{"compound": "CaYAuSn(110) surface", "space_group": "F-43m", "system": "12.9 Å thick", "method": "HSE06 hybrid DFT", "remark": "doubtful: it includes the strain energy of another functional's geometry", "surface formation energy [J/m^2]": 0.70}
{"compound": "Ba2Au2Sn(100) surface", "space_group": "Immm", "system": "9.5 Å thick", "method": "HSE06 hybrid DFT", "remark": "doubtful: it includes the strain energy of another functional's geometry", "surface formation energy [J/m^2]": 0.56}
{"compound": "Y2ZrIr3(10-10) surface", "space_group": "P6_3/mmc", "system": "9.8 Å thick", "method": "r²SCAN+SOC", "remark": "doubtful: it includes the strain energy of another functional's geometry", "surface formation energy [J/m^2]": 1.87}
{"compound": "Hf4SbAs2P", "space_group": "P-6m2", "system": "(11-20) surface, 9.4 Å film", "method": "r²SCAN+rVV10", "remark": "doubtful: it includes the strain energy of another functional's geometry", "surface formation energy [J/m^2]": 1.74}
{"compound": "Cd2HgO3(10-10) surface", "space_group": "R-3m", "system": "4.9 Å thick", "method": "HSE06 hybrid DFT", "remark": "doubtful: it includes the strain energy of another functional's geometry", "surface formation energy [J/m^2]": 1.07}
{"compound": "Y2Co3Ge(10-10) surface", "space_group": "P6_3/mmc", "system": "4.5 Å thick", "method": "r2SCAN meta-GGA", "surface formation energy [J/m^2]": 1.16}
{"compound": "ZrGe2O6(10-11) surface", "space_group": "P-31m", "system": "12.4 Å thick", "method": "HSEsol", "remark": "doubtful: it includes the strain energy of another functional's geometry", "surface formation energy [J/m^2]": 1.28}
{"compound": "Rh3NiAl6(11-20) surface", "space_group": "P3m1", "system": "4.1 Å thick", "method": "HSE06 hybrid DFT", "remark": "doubtful: it includes the strain energy of another functional's geometry", "surface formation energy [J/m^2]": 1.74}
{"compound": "Au2Sn3(0001) surface", "space_group": "P6_3/mmc", "system": "19.7 Å thick", "method": "HSE06 hybrid DFT", "remark": "doubtful: it includes the strain energy of another functional's geometry", "surface formation energy [J/m^2]": 0.54}
{"compound": "Fe3Ir8(100) surface", "space_group": "C2/m", "system": "8.1 Å thick", "method": "r2SCAN meta-GGA", "remark": "doubtful: it includes the strain energy of another functional's geometry", "surface formation energy [J/m^2]": 3.09}
{"compound": "Sc3NiAl5(10-10) surface", "space_group": "P-62m", "system": "11.6 Å thick", "method": "HSE06 hybrid DFT", "remark": "doubtful: it includes the strain energy of another functional's geometry", "surface formation energy [J/m^2]": 1.65}
{"compound": "RuCo2Ni(11-20) surface", "space_group": "P-6m2", "system": "7.7 Å thick", "method": "r2SCAN meta-GGA", "surface formation energy [J/m^2]": 2.40}
{"compound": "V4Rh(010) surface", "space_group": "C2/m", "system": "4.1 Å thick", "method": "DFT (PBEsol)", "surface formation energy [J/m^2]": 2.81}
{"compound": "MoReS2Te2(110) surface", "space_group": "Imm2", "system": "5.0 Å thick", "method": "vdW-DF-cx", "remark": "doubtful: it includes the strain energy of another functional's geometry", "surface formation energy [J/m^2]": 0.79}
{"compound": "Mg2Sn2GeO8(100) surface", "space_group": "C2/m", "system": "15.0 Å thick", "method": "rev-vdW-DF2", "remark": "doubtful: it includes the strain energy of another functional's geometry", "surface formation energy [J/m^2]": 1.00}
{"compound": "MgPt3(311) surface", "space_group": "Pm-3m", "system": "10.6 Å thick", "method": "r2SCAN meta-GGA", "surface formation energy [J/m^2]": 1.95}
{"compound": "MgPb2S2Se(11-20) surface", "space_group": "P3m1", "system": "8.1 Å thick", "method": "HSE06 hybrid DFT", "surface formation energy [J/m^2]": 0.23}
{"compound": "TiNbSb(001) surface", "space_group": "P4/nmm", "system": "17.6 Å thick", "method": "PET-OMat-S (machine-learned potential)", "surface formation energy [J/m^2]": 2.45}
{"compound": "ZrPtIn(110) surface", "space_group": "F-43m", "system": "6.7 Å thick", "method": "HSE06 hybrid DFT", "remark": "doubtful: it includes the strain energy of another functional's geometry", "surface formation energy [J/m^2]": 1.55}
{"compound": "In2Ga3P4As(010) surface", "space_group": "Cm", "system": "4.0 Å thick", "method": "DFT (PBEsol)", "surface formation energy [J/m^2]": 0.59}
{"compound": "Ag3Br2Cl2(110) surface", "space_group": "P-1", "system": "9.2 Å thick", "method": "DFT-LDA", "remark": "doubtful: it includes the strain energy of another functional's geometry", "surface formation energy [J/m^2]": 0.28}
{"compound": "Rh5Pt4(001) surface", "space_group": "I4/mmm", "system": "3.8 Å thick", "method": "HSE06 hybrid DFT", "remark": "doubtful: it includes the strain energy of another functional's geometry", "surface formation energy [J/m^2]": 2.37}
{"compound": "ScBiSe3(010) surface", "space_group": "P2_1/m", "system": "5.9 Å thick", "method": "WC", "remark": "doubtful: it includes the strain energy of another functional's geometry", "surface formation energy [J/m^2]": 0.67}
{"compound": "Cd2HgSe2Te(11-20) surface", "space_group": "P3m1", "system": "8.8 Å thick", "method": "DFT (PBEsol)", "surface formation energy [J/m^2]": 0.24}